Formula & Space group & Theory & Enthalpy of formation [eV/atom] \\
\hline
Heusler AlTaRu2 & Fm-3m & PET-OMAD-S (machine-learned potential) & -0.7 \\